Computed values

Calculations on lanthanum yttrium oxide [P3m1, No. 156] (+1.5% [0001] uniaxial strain, lateral dimensions fixed) with GGA-PBE yield a mean electron mass of 1.01 m_e.
Calculations on thenardite-type silver sulfate (-1% equibiaxial strain in (100)) with GGA-PBEsol yield a mean electron mass of 0.48 m_e.